Ga3 V1 Zn3 [R-3m, rhombohedral], substitutional nickel impurity at the zinc site (Ni_Zn), 1 in 12; OFR2; density of states within about 0.4 eV of the Fermi energy 0.276 states/eV per atom